- ReMo3S4Se4 (#187), +2% biaxial strain in the (0001) plane: PBEsol (remark: doubtful) largest spin moment on one atom 0.003 μB
- Ni5Ag2Ge4O14 (#2): r²SCAN largest spin moment on one atom 1.690 μB
- CoNaKO2 (#66): r²SCAN largest spin moment on one atom 2.490 μB
- Mn16Hf6Si7 (#225): PBE largest spin moment on one atom 1.790 μB
- Rb2Fe2ZnO4 (C2/c): PBE+U largest spin moment on one atom 3.660 μB
- Mn3Bi4O6F6 (I-43m): r²SCAN largest spin moment on one atom 4.570 μB
- CoFeMo (#63): PBE largest spin moment on one atom 1.600 μB
- FeNaRb4O4 (#59): r²SCAN largest spin moment on one atom 3.940 μB
- MnRb2Se2 (#72): LDA largest spin moment on one atom 4.624 μB
- GaFeMg2O5 (#46): r²SCAN largest spin moment on one atom 4.010 μB
- cesium cobalt trichloride (#166), on the lattice of CsMnCl3: WC largest spin moment on one atom 2.440 μB; vs measured: unstrained CsCoCl3 (phase not stated): ordered moment = 3 μB (powder, for Co, 4.2 K, neutron diffraction)
- MnNBr (#187), at 1 GPa: rVV10 (remark: not the ground state) largest spin moment on one atom 4.301 μB
- FeBi2ScO6 (#146), +1% biaxial strain in the (0001) plane: mBJ largest spin moment on one atom 4.117 μB
- spinel nickel germanate, spins ferromagnetic: PBEsol largest spin moment on one atom 1.538 μB; vs measured: Ni2GeO4 (spinel, Fd-3m): ordered moment = 2.2 μB (for Ni, neutron diffraction)
- K2NiO2 (I4/mmm), -2% biaxial strain in the (001) plane: PBEsol largest spin moment on one atom 1.201 μB, energy relative to the unstrained cell 3.286 meV/atom, mean in-plane stress, positive in tension -1.255 GPa
- Mn4Co4CN (P4/mmm), at 1.5 GPa: HSE03 largest spin moment on one atom 3.071 μB